First-principles data

r²SCAN+rVV10//rev-vdW-DF2 predicts that the reaction Al(N(CH3)2)3Cl* → Al(N(CH3)2)2Cl* + N(CH3)2* on Al/Cu-terminated η2-CuAl(001) (axes b < c < a) (remark: the same calculation in rev-vdW-DF2 missed its lab check; DFT didn't follow the whole path) has an activation barrier from the adsorbed reactant of 0.98 eV.

r²SCAN+rVV10//rev-vdW-DF2 predicts that cyclo[CH(SiCl)CHCHCHCH]* decomposition to (Cp)* and SiCl* over Si-terminated HfSi(210) (indexed with b < c < a) (remark: the same calculation in rev-vdW-DF2 missed its lab check; the saddle has no imaginary mode on a rigid slab) has an activation barrier from the adsorbed reactant of 0.68 eV.

r²SCAN+rVV10//rev-vdW-DF2 predicts that the reaction Al(N(CH3)2)2(acac)* → Al(N(CH3)2)2* + acac* on Al-terminated NiAl(100) (acac: acetylacetonate) (remark: the same calculation in rev-vdW-DF2 missed its lab check; DFT didn't follow the whole path) has an activation barrier from the adsorbed reactant of 1.31 eV and an energy of the transition state relative to the gas-phase reactant of -3.15 eV.

RPBE//rev-vdW-DF2 predicts that CHCO* dissociation into CH* and CO* on Rh(100) has an activation barrier from the adsorbed reactant of 0.30 eV.

r²SCAN+rVV10//rev-vdW-DF2 gives the elementary step N2O* → NO* + N* on CH3-covered Ru(0001) with 5.9 preadsorbed CH3 per nm² (in-plane cell area 1.02 nm²) (remark: the same calculation in rev-vdW-DF2 missed its lab check on clean surfaces' barriers) an activation barrier from the adsorbed reactant of 0.21 eV, a reverse activation barrier from the separately adsorbed products of 2.38 eV, an energy of the transition state relative to the gas-phase reactant of -0.98 eV and an energy of the transition state less that on the clean surface, both relative to the gas of 0.39 eV.

rev-vdW-DF2 predicts that the decomposition of CH3CH(CH3)NCCH3* into CH3CH(CH3)NCCH2* and H* over Ni/Si-terminated NiSi(010) (lattice constants ordered b < a < c) (remark: this method missed its lab check) has an activation barrier from the adsorbed reactant of 0.94 eV.

rev-vdW-DF2 gives the reaction SiF* → F* + Si* on Si-terminated tetragonal WSi2(112) precovered with 4.8 Cl per nm² (in-plane cell area 1.24 nm²) (remark: this method missed its lab check on clean surfaces' barriers) an activation barrier from the adsorbed reactant of 1.41 eV and an energy of the transition state less that on the clean surface, both relative to the gas of 0.59 eV.

RPBE//rev-vdW-DF2 predicts that dissociation of one (CH3)3CN ligand from adsorbed Mo((CH3)3CN)2(N(CH3)2)2, giving Mo((CH3)3CN)(N(CH3)2)2* and (CH3)3CN*, on Mo(321) at a NH precoverage of 9.0 nm⁻² (in-plane cell area 1.67 nm²) (remark: the layer rearranges into a higher form than its reference, and a lower one may exist; it may split as it lands; the barrier may be far too high, as the path may not begin at the reactant's lowest pose; the search may have missed a lower arrangement of the layer; DFT didn't follow the whole path; the reactant is unbound in this method, so this means little) has an activation barrier from the adsorbed reactant of 3.19 eV.

r²SCAN+rVV10//rev-vdW-DF2 gives the bond scission of adsorbed AlF3 that gives AlF2* and F* on platinum (111) (remark: the same calculation in rev-vdW-DF2 missed its lab check) an activation barrier from the adsorbed reactant of 1.25 eV and an energy of the transition state relative to the gas-phase reactant of -0.12 eV.

rev-vdW-DF2 gives AlI4* → AlI3* + I* on the Al-terminated Al3Ti(110) surface (remark: this method missed its lab check; a pose with a barely broken bond is lower) an activation barrier from the adsorbed reactant of 0.50 eV.

RPBE//rev-vdW-DF2 gives cyclo[CH2CH2CH2CH2CH2](ads) → cyclo[CH2CH2CH2CH2CH](ads) + H(ads) over Al/Cu-terminated θ-CuAl2(101) (remark: the reactant is unbound in this method, so this means little) an activation barrier from the adsorbed reactant of 1.69 eV.

optB88-vdW//rev-vdW-DF2 gives the decomposition of adsorbed Ti(cyclo[CCHCHCHCH]) to an adsorbed titanium atom and adsorbed cyclo[CCHCHCHCH] on the Ti5Si3(0001) surface terminated by both silicon and titanium (remark: the same calculation in rev-vdW-DF2 missed its lab check; the program warned about an electronic state; the saddle has no imaginary mode on a rigid slab) an activation barrier from the adsorbed reactant of 0.74 eV.